amorphous InGaZnO4 (cooled at 270 K/ps), O atom (bonded to 2 In and 1 Ga; 3.30 Å from the defect) at an O vacancy (charge 0; the missing O was bonded to 1 In, 2 Ga and 1 Zn; nearest metals Ga at 1.5 Å, Zn at 1.7 Å, Ga at 2.4 Å, In at 2.5 Å and In at 3.5 Å) / HSE06 on r²SCAN geometries (remark: such values missed their lab check; a learned potential made the glass) / ¹⁷O QCC (C_Q) 5.44 MHz
vacuum-separated Hf0.5Zr0.5O2 (110) slab containing 3 cation planes and constructed from the non-centrosymmetric orthorhombic structure (space group Pca2_1), polarization along the c axis, alternating Hf/Zr layers, bare surfaces / r²SCAN+rVV10 (remark: the same calculation in HSE06 missed its lab check; it may have no barrier to the lower form; only metastable; the k-mesh can miss a band edge) / ionisation potential from the bulk valence band maximum at the higher-vacuum-level face 5.89 eV / bulk-referenced ionization potential on the side with the lower vacuum level 5.86 eV
β-ZrF4(100), reaction Zr* + CH3CN(g) → Zr(CH3CN)* at a top Zr atom (originally bonded to 6 F), 1.54 nm² cell / ωB97M-V//r²SCAN+rVV10 (remark: not checked against measurements) / reaction energy ΔE for taking up the ligand -1.57 eV
hydrogen interstitial (H_i) in a-In-Ga-Zn-O with In:Ga:Zn = 1:1:2, 162-atom model no. 6 / HSE06 (relaxed in HSE06) (remark: a learned potential made the glass; the activation energy is too high, to judge by measurements) / long-range migration enthalpy Em from the ground-state site, q = +1 1.32 eV
gas-phase dissociation Ge(vinyl)2⁺ → Ge(vinyl) + C2H3⁺ / ωB97M-V//ωB97X-D3(BJ) (remark: not checked against measurements) / dissociation energy at 0 K 3.83 eV
the aqueous conversion of [GeCl2(OH)2(H2O)] (trigonal bipyramidal, singlet) to [GeCl2(OH)2] (tetrahedral, singlet), balanced by liquid water / LC-ωPBE-D3(BJ)/SMD//B3LYP-D4 with no outer waters (remark: not checked against measurements) / standard Gibbs energy change (ΔG°, 25 °C) -24.4 kJ mol⁻¹
Ru interstitial in a-Ta50Si20N30, geometry-optimized from the largest cavities, site average / DFT-r2SCAN (remark: this method missed its lab check; a learned potential made the glass; single hops understate the barrier to diffusion) / lowest barrier for a single hop 1.27 eV / solution energy at the saddle point of the lowest-barrier hop, relative to bulk Ru 1.09 eV
one Hf atom on a substrate-free 1H-WSe2 single layer with an isolated Se vacancy in the upper atomic plane of Se / rev-vdW-DF2 on r²SCAN+rVV10 geometries (remark: not checked against measurements; from below, a trap on the path costs more to leave; assumes that the spin changes freely; leaving the opening costs more) / activation energy for passing through the sheet from above, starting from the landing site 4.47 eV / out-of-plane diffusion barrier across the sheet from the bottom side, from the landing site 0.17 eV
amorphous In-Ga-Zn-O (In:Ga:Zn = 2:1:2), Zn atom (neighbours O at 1.89, 2.00, 2.00 and 2.04 Å; H at 1.95 Å; nearest metal Zn at 2.96 Å; 1.95 Å from the defect) at interstitial H (charge 0; as H on metal; nearest metals Zn at 1.7 Å, Zn at 2.0 Å, In at 3.1 Å, Ga at 3.1 Å and Zn at 3.3 Å) / DFT-r2SCAN (remark: a learned potential made the glass; the structure isn't a minimum in HSE06; this form is never the stable one in HSE06) / s-orbital spin population in the atom's PAW sphere -0.007 electrons / l = 1 projected spin population in the atom's PAW augmentation sphere -0.003 electrons / d contribution to the atomic spin moment inside the PAW sphere 0.042 electrons
[GaF(OH)(H2O)4]⁺ cation in water, octahedral coordination, spin singlet / B3LYP-D4/C-PCM with no outer waters / O-H bond distance (most positive H) 0.972 Å / E_ZPE 299.8 kJ mol⁻¹ / coordination number of Ga 6
β-Si3N4(0001) with NH2 and NH coverages of 6.0 and 6.0 nm⁻², band of the rock of NH2 bonded to Si (5 modes per cell) at the reacting site before the step N-H* + Hf(NEtMe)4 → N-Hf(NEtMe)3* + HNEtMe, 1.5 nm² surface cell / rev-vdW-DF2 (remark: such values missed their lab check in r2SCAN+rVV10) / mean harmonic wavenumber weighted by IR intensity 855 cm^-1
Ruddlesden-Popper Sr2TiO4 with 1 La_Sr + 1 Na_Sr in a supercell of 4 formula units, lowest-energy arrangement identified, zero stress, space group Cm (No. 8) / r²SCAN+rVV10 (remark: not checked against measurements) / VBM O fraction 0.97 / CBM Ti fraction 0.95
P42/nmc-phase Hf0.5Zr0.5O2 whose cation sites are 12.5% Er and whose O sites are 3.12% vacant, the vacancies compensating the dopant, relaxed lattice parameters and positions (zero stress), one Hf14Zr14Er4O62 SQS, no configurational averaging / r²SCAN+rVV10 / ECN(O) 3.5 / mean bond length around O 2.164 Å
Al2O3 layer on the (0001) surface of Al0.25Ga0.75N, O atom (bonded to 3 Al at 1.75 to 1.89 Å; 5.3 Å from the defect's centre; 3.4 Å into the amorphous Al2O3 from the interface at the Ga face (0001) of Al0.25Ga0.75N) at an O vacancy (charge +1; spin moment 1 μB; 4.8 Å into the amorphous Al2O3 from the interface at the Ga face (0001) of Al0.25Ga0.75N) in a stack / r²SCAN ΔSCF on HSE06 geometries (remark: atoms' shifts narrowly missed their lab check; one small model of the interface; the glass has partly ordered; the mean of any spin-split line; atoms move off their sites) / O 1s binding energy shift relative to the average inside the defect-free amorphous Al2O3 0.29 eV
Si(111) with a single hydrogen atom chemisorbed on each first-layer silicon atom, etch step (*Si)3Si• + HBr(g) → (*Si)3SiBr + H(g) (the dangling bond taking Br from HBr), cell area 1.15 nm² / r²SCAN+rVV10 (remark: its k-points omit Γ, so the gap may be too wide) / E_HOMO − E_vac of the slab before reaction -5.06 eV / lowest unoccupied level of the slab relative to the vacuum level before reaction -3.96 eV / highest occupied orbital energy ε_HOMO of the slab relative to E_vac (post-step, any volatile product removed) -5.25 eV
single Lu vacancy at the mixed Lu/Si-terminated LuSi(001) surface (CrB type), ideal bulk-truncated surface / DFT-PBEsol (remark: the same calculation in r2SCAN missed its lab check on pure metals' adatoms; this ideal face wouldn't be stable in equilibrium) / migration barrier along [100] 1.66 eV / diffusion activation energy Q = E_f + Em along [100], stoichiometric crystal at 300 °C 2.72 eV